Compound; Symmetry; Functional; Remark; Mixing enthalpy with respect to I4̄2m SnHg₃S₄ and I4̄2m SnCd₃S₄ [meV atom⁻¹]
SnCd₂HgS₄; I4̄; PBEsol; doubtful: the cell and its end members may not have kept one structure; 1.474